MACE-MPA-0 (machine-learned potential) run on W-Fe-Pd compound WFePd6 in P4/mmm, Cu_Fe, substitution level 1/4 finished: substitution energy = -0.49 eV
r2SCAN meta-GGA run on TaNbAsP in Cm, (010) surface, 6.7 Å film finished: work function = 4.76 eV
r2SCAN meta-GGA run on Ta-Nb-W-Cr compound TaNb2W4Cr in C2/m finished: density of states within about 0.4 eV of the Fermi energy = 0.587 states/eV per atom
PBEsol+DMFT run on Ni2SiO4 in Fd-3m, H_O, 12.5% H doping finished: largest long-lived d-shell local moment in the paramagnetic state = 1.890 μ_B, maximum equal-time d-shell moment = 1.918 μ_B
r2SCAN meta-GGA run on Pt-Ag compound PtAg8 in I4/mmm, (001) surface, 6.0 Å slab finished: surface energy γ = 1.13 J/m²
r2SCAN+rVV10+SOC run on calcium lanthanum tin nitride (CaLa2SnN) in P4/mmm finished: density of states within about 0.4 eV of the Fermi energy = 0.446 states/eV per atom
r2SCAN meta-GGA run on lanthanum gold antimonide (LaAuSb) in P63/mmc, Sn_Sb, substitution level 1/12 (remark: doubtful) finished: substitution energy = 0.61 eV
DFT (PBEsol) run on Al4InP3Sb2 in R3m finished: formation energy = -0.27 eV atom⁻¹
r2SCAN+D3(BJ) run on lanthanum tin iodide (La2SnI2) in P-3m1, sheet, 2L finished: energy of cleavage = 0.20 J/m²
r2SCAN meta-GGA run on thallium technetium chloride (Tl2TcCl6) in Fm-3m, neutral Tc_Tl, supercell of 36 atoms (remark: doubtful: the average over energy may be far from the value at the Fermi level itself, and can even change the other way) finished: density of states within about 0.4 eV of the Fermi energy = 0.949 states/eV per atom
rMS-RPBEl run on Ti-Ru compound Ti3Ru in Immm, (010) surface, 6.7 Å slab finished: work function = 4.31 eV
DFT-LDA run on tantalum vanadium silicide (TaVSi) in Pnma, (001) surface, 3.9 Å slab (remark: doubtful: it includes the strain energy of another functional's geometry) finished: surface energy γ = 3.28 J/m²
HISS run on zinc telluride (ZnTe) in P6422, Re_Zn, substitution level 1/12 finished: calculated widest gap in the density of states around EF = 1.166 eV, calculated energy gap between occupied and unoccupied states = 1.166 eV, total spin moment per cell = 1 μ_B, maximum local spin moment = 0.865 μ_B [observed: undoped ZnTe (cubic, F-43m): band gap 2.2 eV (298 K)]
mBEEF run on Cu2B2SSe3 in C2, Te_S, substitution level 1/4 (remark: doubtful: it includes the strain energy of another functional's geometry) finished: substitution energy = 1.28 eV
DFT (PBEsol) run on Cs-Rb-K-Bi compound CsRb3K2Bi2 in P3m1, neutral Cs_K (next to 3 Bi, 3 Cs and 3 Rb), vs. pure elements, 32 atoms/cell finished: energy of formation = 0.16 eV
r2SCAN meta-GGA run on TiLaPO in P4/nmm, Y_La, substitution level 1/8 finished: substitution energy = 0.08 eV
DFT (PBEsol) run on InGa3PSb3 in R3m, Sn substituting for Ga, 1 in 12 finished: density of states within about 0.4 eV of the Fermi energy = 0.167 states/eV per atom
HSE06 hybrid DFT run on Cu-Zn-Bi compound CuZnBi in F-43m finished: bulk elastic modulus = 69 GPa
HSE06 hybrid DFT run on manganese bismuth sulfide (MnBi2S4) in C2/m, neutral Va_Bi (6-fold site), supercell of 28 atoms (remark: not the ground state) finished: calculated widest gap in the density of states around EF = 0.650 eV, calculated energy gap between occupied and unoccupied states = 0.117 eV, total spin moment per cell = 17 μ_B, maximum local spin moment = 4.517 μ_B
r2SCAN meta-GGA run on Ag2TeS3 in Cc, (010) surface, 5.7 Å slab finished: IP = 5.52 eV
r2SCAN meta-GGA run on magnesium gallium aluminum oxide (MgGaAlO4) in C2/m, neutral Va_Ga, supercell of 42 atoms finished: calculated widest gap in the density of states around EF = 4.201 eV, calculated energy gap between occupied and unoccupied states = 0.097 eV
r2SCAN+SOC run on strontium indium nitride (Sr4In2N) in I41/amd finished: density of states within about 0.4 eV of the Fermi energy = 0.423 states/eV per atom
DFT (PBEsol) run on K4OBr2 in I4/mmm (remark: doubtful) finished: orientationally averaged electronic relative permittivity εr,∞ = 2.782, isotropically averaged refractive index n(λ → ∞) = 1.668
optB88-vdW run on Zr12Si4O31F in Cm (remark: doubtful: the moment doesn't fit the electron count, so bands are partly filled on this k-mesh) finished: maximum local spin moment = 0.460 μ_B